First-principles data

| crystal | space group | functional | net moment [μB per formula unit] |
|---|---|---|---|
| CeCm3N4 | Cmmm | r2SCAN | 0.00 |